Formula, Symmetry, Case, Functional, Result
Zr₂InN MAX phase, -, under uniaxial strain of -0.5% in the [0001] direction, CHGNet 0.3.0 (machine-learned potential), volume per atom 17.9 Å3/atom
Cr3Si-type V₃Pt, -, +1% isotropic strain within the (001) plane, PBEsol, electronic DOS in a window of about ±0.2 eV centered on the Fermi energy 1.444 states/eV per atom; E(ε) − E(0) 3.804 meV per atom; average in-plane stress (σ_xx + σ_yy)/2 (tensile > 0) 4.585 GPa
Pb2 Sr1 Te3, "Immm, #71", constrained to the SrSn₂Te₃ lattice, HSE06, calculated minimum direct band gap 1.764 eV
C5 Cr1 Mo3 W1, "Amm2, #38", -, PET-OMat-S (machine-learned potential), lowest zone-centre optic mode frequency (negative when imaginary) 113.3 cm^-1
Fe1 Ni3 S4, "P-43m, #215", -, LDA, E_f -0.61 eV/atom
Ge2SeTe, Cm, -, r2SCAN0, calculated minimum direct band gap 1.646 eV
Ag1 Hg1 Rb1 S2, "I-4m2, #119", -, PBEsol, volume per atom 24.2 Å3/atom
Cd1 S2 Te2 Zn3, "R3m, #160", -, Stillinger-Weber (force field), bulk modulus B_0 86 GPa